First-principles data

## Ca₂MnNi₂ (No. 12)
r2SCAN results
states at the Fermi level: 0.48 per eV per atom

## Ti3PdAl2 (Cmmm)
r2SCAN results
states at the Fermi level: 0.50 per eV per atom

## Hf2RuGa3 (P63/mmc)
r2SCAN results
states at the Fermi level: 0.59 per eV per atom

## In₄GaSn₄ (No. 10)
r2SCAN results
states at the Fermi level: 0.51 per eV per atom

## V₅MoCr₆ (No. 65)
r2SCAN results
states at the Fermi level: 0.85 per eV per atom

## Cr₂CoRh₉ (No. 123)
r2SCAN results
states at the Fermi level: 0.88 per eV per atom

## HfZrFeNi (No. 216)
r2SCAN results
states at the Fermi level: 0.95 per eV per atom

## Zr₆SnSb (No. 38)
r2SCAN results
states at the Fermi level: 0.67 per eV per atom

## BaPt₂Ga₂ (No. 70)
r2SCAN results
states at the Fermi level: 0.26 per eV per atom

## Sc₅PdGa₂ (No. 140)
r2SCAN results
states at the Fermi level: 0.70 per eV per atom

## CaAgSn₂ (No. 123)
r2SCAN results
states at the Fermi level: 0.40 per eV per atom

## YAu₄Zn₂Al (No. 166)
r2SCAN results
states at the Fermi level: 0.31 per eV per atom

## DyPtP (No. 187)
r2SCAN results
states at the Fermi level: 0.36 per eV per atom

## BaCu₂Au₃ (No. 191)
r2SCAN results
states at the Fermi level: 0.44 per eV per atom

## V₈Mo₃ (No. 12)
r2SCAN results
states at the Fermi level: 1.16 per eV per atom

## Sc₄BiSb₂ (No. 122)
r2SCAN results
states at the Fermi level: 0.34 per eV per atom

## BaGaGe (P-6m2)
r2SCAN results
states at the Fermi level: 0.42 per eV per atom

## RbAg₄Cu₃F₁₂ (No. 204)
r²SCAN+U results
states at the Fermi level: 0.29 per eV per atom

## Ni8Sn (I4/mmm)
r2SCAN results
states at the Fermi level: 1.03 per eV per atom

## AgMnSe2 (P-3m1)
r2SCAN results
states at the Fermi level: 0.34 per eV per atom

## NiPd₃Se₆ (No. 146)
r2SCAN results
states at the Fermi level: 0.45 per eV per atom

## Pd3Au2In3 (P63/mcm)
r2SCAN results
states at the Fermi level: 0.41 per eV per atom

## La₂Pd₂Ga₃ (No. 12)
r2SCAN results
states at the Fermi level: 0.48 per eV per atom

## DyAsSe (No. 62)
r2SCAN results
states at the Fermi level: 0.005 per eV per atom